- SrCoSeO6 (P312): MACE-MPA-0 (machine-learned potential) volume per atom 13 Å³/atom
- tetragonal Nb₃Ti₄C₃N₄ (I4mm), P_N defect (next to 1 Nb and 5 Ti), 12.5% P: vdW-DF average DOS within approximately ±0.4 eV of the Fermi level 0.425 states/eV per atom
- tetragonal AgAuTa (P4/nmm): DFT-r2SCAN volume per atom 17 Å³/atom
- orthorhombic gallium vanadate (Cmcm), (110) face, 9.2 Å film: DFT-PBEsol calculated E_g^dir 0.417 eV
- Ni2SiO4 (Fd-3m), Li substituting for Si, 1 in 4: DFT-r2SCAN substitution energy 5.5 eV
- cubic HgSr₂Ge (Fm3̄m): DFT-HSE06 calculated maximum bandgap in the neighbourhood of the Fermi energy 0.232 eV, calculated gap between the highest occupied and lowest unoccupied levels 0.232 eV
- monoclinic aluminum sulfide (C2/m), (100) face, 22.3 Å film: rev-vdW-DF2 (remark: doubtful: it includes the strain energy of another functional's geometry) surface energy per unit area 0.4 J/m^2
- rhombohedral NiCoLa₂O₆ (R3̄), (112̄0) face, 10.9 Å film: DFT-HSE06 (remark: doubtful: it includes the strain energy of another functional's geometry) surface energy per unit area 1.2 J/m^2
- cubic NiSeS (P2₁3): DFT-r2SCAN length of lattice vector a 5.764 Å
- hexagonal InTi₅ (P6̄2m), (101̄0) face, 13.1 Å film: DFT-PBEsol surface energy per unit area 2.3 J/m^2
- rhombohedral ZrAg₂Cl₆ (R3̄), (0001) face, 5.8 Å film: DFT-HSE06 calculated E_g^dir 3.932 eV
- Ta2AlC MAX phase (P63/mmc), Si substituting for Al, 1 in 8: DFT-HSE06 (remark: doubtful) substitution energy 0.4 eV
- tetragonal Mn₃TaTi₂ (P4/mmm): DFT-PBEsol minimum optical phonon frequency ω_min at the Γ point (imaginary modes negative) 92.96 cm^-1
- Ru6Pt (R-3m), (11-20) surface, 4.0 Å film: r2SCAN+SOC (remark: doubtful) average DOS within approximately ±0.2 eV of the Fermi level 1.246 states/eV per atom
- hexagonal CoTiSi (P6̄2m): DFT (LDA) average DOS within approximately ±0.4 eV of the Fermi level 0.737 states/eV per atom
- hexagonal scandium monosulfide (P6₃/mmc), (112̄0) face, 7.2 Å film: DFT-r2SCAN mean nearest-neighbour distance 2.491 Å, geometric slab thickness excluding atomic radii 5.794 Å, separation of the closest pair of atoms 2.442 Å
- C₃NH₅Br, two-dimensional crystal: PBEsol+D3 IP 6.8 eV
- NbTi5C6 (C2/m): DFT-HSE06 (remark: doubtful: it includes the strain energy of another functional's geometry) enthalpy of formation -1.0 eV atom⁻¹
- triclinic Mo₉Ta₂ (P1̄), Hf_Ta defect, 1 in 6: PET-OMat-S (machine-learned potential) substitution energy 0.2 eV
- monoclinic CrMoAs₄ (Cm): DFT-r2SCAN length of lattice vector a 8.968 Å, lattice parameter b 3.272 Å, c lattice constant 7.575 Å, volumetric mass density 7.706 g cm⁻³, mean nearest-neighbour distance 2.507 Å, conventional-cell β 119.8 °
- orthorhombic MnCrSb₂O₈ (Cmmm), Cr_Sb⁰ defect, 24-atom cell: DFT-r2SCAN (remark: not the ground state) mean outward relaxation of the nearest neighbours around the defect 0.005 Å, maximum atomic displacement in the host lattice 0.076 Å
- cubic AlLiRb₂H₆ (Fm3̄m), Cs_Rb defect, 1 in 8: M11-L calculated maximum bandgap in the neighbourhood of the Fermi energy 3.124 eV, calculated gap between the highest occupied and lowest unoccupied levels 3.124 eV
- tetragonal Cd₂Hg (I4/mmm), (001) face, 17.3 Å film: DFT-PBEsol electron work function 3.8 eV
- trigonal AlSrSi₂ (P3̄m1), Sn_Al defect, 5.56% Sn: DFT-r2SCAN length of lattice vector a 4.129 Å, c lattice constant 12.45 Å, average bond length at the dopant site (4 nearest neighbors) 2.617 Å, relative variation of the volume per atom 0.403 %
- rhombohedral Co₇Zr₄Ge₃Si₃ (R3m), V_Co⁰ defect (12-fold site), 34-atom cell, from the pure elements: BEEF-vdW (remark: doubtful: it includes the strain energy of another functional's geometry) energy of formation 1.9 eV
- triclinic MnLiPO₅ (P1̄), N_P defect, 1 in 4: optPBE-vdW (remark: doubtful: it includes the strain energy of another functional's geometry) substitution energy 9.5 eV
- monoclinic Ti₅RbSe₈ (C2/m): DFT (LDA) average DOS within approximately ±0.4 eV of the Fermi level 0.713 states/eV per atom
- trigonal CoAgK₂H₆ (P3̄m1), Ag_K⁰ defect, 30-atom cell, from the pure elements: DFT-HSE06 (remark: doubtful: it includes the strain energy of another functional's geometry) energy of formation 1.9 eV
- monoclinic Au₄Ca₃Ge₂ (C2/m), (110) face, 8.2 Å film: WC average DOS within approximately ±0.2 eV of the Fermi level 0.421 states/eV per atom
- C40 tantalum digermanide: TM (remark: doubtful: it includes the strain energy of another functional's geometry) enthalpy of formation -0.4 eV atom⁻¹
- orthorhombic Rh₂Ta (Cmmm), (010) face, 17.9 Å film: DFT-PBEsol electron work function 4.8 eV
- monoclinic Y₅S₇ (C2/m): TASK average DOS within approximately ±0.4 eV of the Fermi level 0.123 states/eV per atom